Crystal  Symmetry  Case  Method  Remark  Result
first-order saddle point on the gas-phase protolysis pathway from Ta(CH₃)₃ClF + HF to Ta(CH₃)₃F₂ + HCl  -  singlet pathway  ωB97X-D3(BJ)  -  breaking tantalum–chlorine bond distance 2.70 Å; bond order (Mayer) of the Ta–Cl bond undergoing cleavage 0.51; breaking hydrogen–fluorine bond distance 1.13 Å; bond order (Mayer) of the H–F bond undergoing cleavage 0.47; forming Ta–F bond length 2.16 Å; Mayer bond order of the forming Ta-F bond 0.48
Mo(N(CH₃)₂)4 adsorbed on Mo(110) at a precoverage of 14.3 Al per nm²  -  lateral cell area: 1.75 nm²  rev-vdW-DF2  -  longest Mo–N bond in the adsorbed species 1.95 Å; C–N bond length in the adsorbate 1.46 Å
gaseous B(CH2Ph)Cl2  -  name: (benzyl)dichloroborane  binary-encounter-Bethe (BEB) theory on G0W0 levels//ωB97X-D3(BJ)  not checked against measurements  Maxwellian electron-impact ionization rate coefficient at Te = 2 eV 6.6e-16 m³/s; Maxwellian electron-impact ionization rate coefficient at Te = 3 eV 5.3e-15 m³/s; Maxwellian electron-impact ionization rate coefficient at Te = 5 eV 3.4e-14 m³/s; Maxwellian electron-impact ionization rate coefficient at Te = 10 eV 1.8e-13 m³/s
Ni diffusion in the Cu bulk  -  -  PBEsol  the same calculation in r2SCAN missed its lab check  migration energy of the substitutional nickel–copper vacancy complex 1.14 eV
Ru(C6H6)(chd) adsorbed on Al-terminated RuAl(100) precovered with 14.9 Al per nm²  -  1.61 nm² cell, chd: 1,3-cyclohexadiene  rev-vdW-DF2  the layer is metastable  longest Ru–C bond in the adsorbed species 2.26 Å; longest intra-adsorbate C-C bond length 1.54 Å
lanthanum-doped HfO₂ in the polar Pca2_1 phase, La on 6.25% of cation sites with compensating V_O on 1.56% of O sites  -  (001) thin film, in-plane biaxial strain 0%, one Hf₃₀La₂O₆₃ quasirandom supercell, homogeneous ferroelectric switching along the Pbcm path in which O²⁻ penetrates the cation planes  r2SCAN+rVV10  -  average displacement of the anions with respect to the cations 0.697 Å; average effective charge carried by an anion during switching -2.05 e
bare (0001)-oriented Ru  -  band of the antisymmetric C-H stretch of CH3 bonded to Al (2 modes per cell) at the reacting site after the step AlMe2(OiPr) → AlMe(OiPr)* + Me*, A_cell = 1.0 nm²  PBEsol  such values missed their lab check in r2SCAN+rVV10; the product may have lower forms  intensity-weighted mean harmonic frequency 3040 cm⁻¹
Yb substituting for Ga at the 180° domain wall on (21-30) in wurtzite GaN  -  IDB* structure, kink-kink separation 2.5 cells, kink-mediated wall motion using the existing kinks, defect charge state q = 0, areal density 1/(87 Å²) on the wall  PBEsol on r2SCAN+rVV10 geometries  not checked against measurements  trapping energy of the defect at the domain wall, positive if attractive 0.113 eV; abs(ΔE) between the two domains 0.000 eV
corundum (Al₂O₃)  -  interstitial iridium atom, charge +2, spin 1/2, about Ci symmetry, nucleus: Al with 6 O at 1.82 to 2.08 Å, 2.87 Å from the atom with the most spin, mean of 2 alike  HSE06  the isotropic part lacks core polarization  isotropic component of the aluminum-27 hyperfine interaction -2.92 MHz; b(²⁷Al) = (A∥ − A_iso)/2 0.57 MHz
gaseous IrBr(CO)  -  name: bromo(carbonyl)iridium  G0W0@ωB97X-D3(BJ)//ωB97X-D3(BJ)  not checked against measurements  IE of occupied level 7, numbered from the top with degenerate levels merged 11.5 eV; IE of occupied level 8, numbered from the top with degenerate levels merged 11.6 eV; IE of occupied level 9, numbered from the top with degenerate levels merged 12.0 eV; IE of occupied level 10, numbered from the top with degenerate levels merged 12.0 eV; IE of occupied level 11, numbered from the top with degenerate levels merged 16.6 eV; IE of occupied level 12, numbered from the top with degenerate levels merged 17.2 eV
anatase TiO2  I41/amd  N on O's site, net spin 0 μB at charge +1 and 1 μB at charge 0, in a metastable form at charge +1  HSE06  one charge is never the lowest (negative U); a lower electronic state was found; the host also self-traps holes; such barriers missed their lab check, and real ones can be far lower  classical barrier for hole capture at charge state 0 (configuration-coordinate diagram) 0.02 eV; Marcus-theory energy barrier to hole capture, initial charge 0 0.02 eV
gas-phase reaction between SnCl₂ and GeH₃ yielding SnCl and GeH₃Cl by abstraction  -  -  PBE0-D3(BJ)//ωB97X-D3(BJ)  the same calculation in ωB97M-V missed its lab check on activation energies; the saddle lies below the separated products  enthalpy of the doublet transition state relative to the separated reactants at 298 K -20.4 kJ mol⁻¹
bare (111)-oriented Ir  -  band of the symmetric C-H stretch of CH3 bonded to Si (3 modes per cell) at the reacting site after the step SiHMe3 → SiMe3* + H*, A_cell = 1.0 nm²  r2SCAN+rVV10  the product may have lower forms  d_avg of the bonds involved in the stretching mode 1.097 Å; Cartesian harmonic force constant k coupling the two atoms along their bond 29.4 eV/Å²
adlayer of iPr-dad on Ni/Si-terminated NiSi(010) (axes b < a < c)  -  1.73 nm² cell, iPr-dad: 1,4-diisopropyl-1,4-diazabutadiene  rev-vdW-DF2  a lone adsorbate has a lower form  electron work function at a surface coverage of 0.6 nm⁻² 4.20 eV; average net Bader charge on each adsorbate at 0.6 nm^-2 -2.04 e
gallium-doped Hf₀.₇₅Zr₀.₂₅O₂ in the polar Pca2_1 phase, Ga on 12.5% of cation sites with compensating V_O on 3.12% of O sites  -  fully relaxed, one Hf₂₁Zr₇Ga₄O₆₂ special quasirandom structure (SQS), single-domain, x_1 along the long axis and x_3 along P, with P referenced to fluorite  LDA  not checked against measurements  elastic stiffness constant C11 339 GPa; elastic stiffness constant C22 371 GPa; elastic stiffness constant C33 374 GPa; elastic stiffness constant C23 130 GPa; elastic stiffness constant C13 106 GPa; elastic stiffness constant C12 135 GPa
diffusion of the interstitial O in bulk NiAl  -  -  RPBE  the same calculation in r2SCAN missed its lab check  Em 0.09 eV